- Al on Si's site with added H near the interface of nitrided SiO2 on 4H-SiC(11-20), 2.1 Å into the 4H-SiC from interface 1: HSE06 (remark: one site in one model; the passivant doesn't stay bonded at the defect; its depth differs with its charge; this method missed its lab check) Fermi-contact term A_iso for H-1, atom of highest spin density, q = -1 1232.9 MHz
- interface-adjacent H interstitial in the SiO2/GaN(1-100) heterostructure, d = 5.3 Å from interface 1 into GaN, 1 N bond(s) for q = +1, 3 Ga bond(s) for q = -1: HSE06 (remark: one site in one model; this method missed its lab check) Fermi-contact term A_iso for H-1, atom of highest spin density, q = 0 1176.7 MHz